Simulation summary

With mBEEF, we obtain for CaCoMnGe2 (I-4m2) (remark: doubtful: the run may have ended in a false, metastable or unconverged electronic or spin state) a net magnetic moment μ of 0.9 μ_B/atom.
With r2SCAN+D3(BJ), we obtain for Fr2AsOClF4 (I4mm) a mean high-frequency relative permittivity of 2.293, a mean long-wavelength refractive index of 1.514 and a linear birefringence (e-ray index minus o-ray index) of 0.021.
Calculations on Mg4Cu4As3P (I4mm) with r²SCAN yield a density of 5.235 g/cm^3, an average nearest-neighbour interatomic distance of 2.527 Å, an a-axis length of 5.556 Å, a c lattice constant of 12.48 Å, a mean interatomic distance between arsenic and its 9 nearest neighbouring atoms of 2.676 Å and a mean interatomic distance between phosphorus and its 9 nearest neighbouring atoms of 2.623 Å.
With SCAN+rVV10, we obtain for MgYAg2 (Fm-3m) a formation enthalpy of -0.4 eV per atom.
With EAM (force field), we obtain for Ti₄Fe (I4/m) a mean atomic volume of 16 A^3/atom.
With PBEsol, we obtain for Cu₄SSeTe₂ (P3m1) (remark: without LO-TO splitting) a top zone-centre optical mode of 284 1/cm.
With PBEsol, we obtain for Rb₂Ag₂SeTe (P6̄m2) ((101̄0)-plane biaxial strain: -3%) (remark: without LO-TO splitting) a top zone-centre optical mode of 177 1/cm.
With HSE06, we obtain for SnSi3 (Pmmn) (-0.75% biaxial strain in the (010) plane) (remark: without LO-TO splitting) a top zone-centre optical mode of 510 1/cm.
With HSE06+D3, we obtain for ZrTiS₄Br₄ (C2) a mean interatomic distance between zirconium and its 8 nearest neighbouring atoms of 2.662 Å and a mean interatomic distance between titanium and its 8 nearest neighbouring atoms of 2.573 Å.
Calculations on ZnAgAsO₄ (Cmcm) with MACE-MPA-0+D3(BJ) (machine-learned potential) yield a frequency of the lowest Γ-point optical mode (negative values denote imaginary frequencies) of -36.70 1/cm.
Calculations on indium(II) sulfide (Pnnm) ((001)-plane biaxial strain: +1.6%) with r²SCAN yield a ΔE vs. the undeformed cell of 3.148 meV atom⁻¹ and a mean biaxial stress (tension positive) of 1.244 GPa.
With HSE06, we obtain for thallium(I) orthovanadate (Imm2) (under uniaxial strain of -0.75% in the [100] direction) a computed energy band gap of 3.4 eV.
With r²SCAN, we obtain for purple plague (AuAl₂) (Fm3̄m) (-1.5% biaxial (111) strain at constant perpendicular cell length) an average DOS within approximately ±0.2 eV of the Fermi level of 0.289 states/eV per atom, an average band velocity magnitude at EF of 11.17 10⁵ m/s, a ΔE vs. the undeformed cell of 7.050 meV atom⁻¹ and a mean biaxial stress (tension positive) of -4.348 GPa.
With BEEF-vdW, we obtain for zirconium(IV) telluride (R3̄m) (+1% biaxial (0001) strain at constant perpendicular cell length) an average DOS within approximately ±0.2 eV of the Fermi level of 0.279 states/eV per atom, an average band velocity magnitude at EF of 3.953 10⁵ m/s, a ΔE vs. the undeformed cell of 0.946 meV atom⁻¹ and a mean biaxial stress (tension positive) of 0.604 GPa.
With PBEsol, we obtain for ZnCd₂C₃N₆ (C2/m) ((010)-plane biaxial strain: -1%) a mean atomic volume of 12 A^3/atom.
With mBEEF, we obtain for Sn₄Te₅ (I4/m) a computed energy band gap of 0.0 eV.